{"compound": "lanthanum titanium trioxide", "space_group": "P3m1", "system": "at the lattice parameters of LaYO3", "method": "LDA", "N(E) within ~0.2 eV of E_F [states/eV per atom]": 0.847, "degree of spin polarisation around E_F [%]": 72.71, "largest on-site spin moment [Bohr magnetons]": 0.661, "lab value": "unstrained LaTiO3 (Pnma): ordered moment = 0.45 μB (for Ti, 10 K, G-type antiferromagnet, powder neutron diffraction)"}
{"compound": "HfBiCl", "system": "sheet", "method": "PET-OMat-S (machine-learned potential)", "remark": "without LO-TO splitting", "top zone-centre optical mode [1/cm]": 257}
{"compound": "Nb2S5", "space_group": "Pmm2", "method": "SCAN", "theoretical E_g [eV]": 0.00}
{"compound": "CoCu", "space_group": "Fd-3m", "method": "PBEsol", "mean atomic volume [Å3/atom]": 10.9}
{"compound": "Cs2F6NiTl", "space_group": "Fm-3m", "method": "HSE06", "theoretical E_g [eV]": 0.00}
{"compound": "Ni3Pb2", "space_group": "R-3m", "method": "PET-OMat-S (machine-learned potential)", "polycrystalline shear modulus in the Voigt-Reuss-Hill approximation [GPa]": 36.14, "aggregate Young's modulus Y (VRH) [GPa]": 96.06, "elastic constant C11 [GPa]": 148.3, "elastic constant C12 [GPa]": 81.56, "elastic constant C13 [GPa]": 59.66, "elastic constant C33 [GPa]": 146.4}
{"compound": "Hf3N4Zr", "space_group": "Cmmm", "system": "(001) plane strained biaxially by -1%", "method": "PBE", "lattice constant a [angstrom]": 6.377, "lattice constant b [angstrom]": 9.008, "unit cell dimension c [angstrom]": 3.239, "mass density [g/cm³]": 12.19, "mean NN distance [angstrom]": 2.241, "shortest N nearest-neighbour distance [angstrom]": 2.221}
{"compound": "nickel(II) selenide", "space_group": "F-43m", "system": "at the lattice parameters of CuSe", "method": "PBEsol", "N(E) within ~0.2 eV of E_F [states/eV per atom]": 1.115, "average Fermi velocity [10⁵ m/s]": 4.828, "polycrystalline shear modulus in the Voigt-Reuss-Hill approximation [GPa]": 16.79, "aggregate Young's modulus Y (VRH) [GPa]": 46.34, "elastic constant C11 [GPa]": 80.70, "elastic constant C12 [GPa]": 56.36}
{"compound": "Cd4S3Se", "space_group": "Pm", "method": "LDA", "direction-averaged hole mass m_h (harmonic mean) [m0]": 0.280}
{"compound": "ClMn2P", "space_group": "Cm", "method": "r²SCAN+rVV10", "net spin moment [μB per atom]": 0.00}
{"compound": "Al4GaSb5", "space_group": "Imm2", "system": "-2.25% equibiaxial strain in (010), other strain components zero", "method": "PBEsol", "mean NN distance [angstrom]": 2.619, "shortest Al nearest-neighbour distance [angstrom]": 2.623, "maximum distance from Al to its first-shell neighbors [angstrom]": 2.638}
{"compound": "AlCd3", "space_group": "P-6m2", "method": "revPBE", "remark": "doubtful", "N(E) within ~0.2 eV of E_F [states/eV per atom]": 0.348, "average Fermi velocity [10⁵ m/s]": 8.913}
{"compound": "BiSbSe4Sn", "system": "nanosheet", "method": "SCAN", "remark": "doubtful", "E_vac − E_VBM [eV]": 5.59}
{"compound": "Cd6SSe5", "space_group": "P2/m", "method": "PBE", "mean bond length between the Cd site and its 6 nearest neighbours [angstrom]": 2.856}
{"compound": "melilite-type Ba2Ge2MgO7", "method": "r2SCAN", "direction-averaged hole mass m_h (harmonic mean) [m0]": 7.865}
{"compound": "In2Nb3Ta3", "space_group": "Pmm2", "method": "PBEsol", "heat of formation [eV atom⁻¹]": 0.05}